formula & symmetry & case & method & remark & result \\
\hline
orthorhombic cesium copper tribromide & C2221, orthorhombic & Ag on the Cu site (Ag(Cu)), 1 in 8 & DFT (r2SCAN) & - & substitutional energy 0.07 eV \\
tetragonal SnNi6Te2 & I4mm, tetragonal & - & DFT-PBEsol & - & calculated band gap 0.00 eV \\
monoclinic Mo2Nb2CN3(110) surface & P2/m, monoclinic & 5.1 Å film & HSEsol & doubtful: it includes the strain energy of another functional's geometry & surface energy 2.74 J m⁻² \\
tetragonal Al4PtRh3 & P4/mmm, tetragonal & neutral vacancy on the Pt sublattice (V(Pt)), 32-atom cell & DFT (r2SCAN) & - & density of states within about 0.4 eV of the Fermi energy 0.293 states/eV per atom \\
rhombohedral titanium disulfide & R3m, rhombohedral & two-dimensional structure, 5 layers & HSE06+D3(BJ) & - & calculated minimum direct band gap 1.485 eV \\
tetragonal CuPdPtFe & I-4m2, tetragonal & - & DFT-PBEsol & - & density of states within about 0.4 eV of the Fermi energy 0.561 states/eV per atom; DOS spin polarization near EF -41.87 %; largest single-site spin moment (m_max) 3.188 μB \\
tetragonal Al6CuPt & P4/mmm, tetragonal & neutral Cu-on-Al antisite (Cu(Al)) (site 1 of 3), 32-atom cell & DFT (r2SCAN) & - & mean outward NN displacement Δr around the defect -0.032 Å; maximum change in position of a host atom 0.063 Å \\
orthorhombic Rh5NbZr6(001) surface & Immm, orthorhombic & 20.6 Å film & HISS & doubtful: it includes the strain energy of another functional's geometry & surface energy 1.64 J m⁻² \\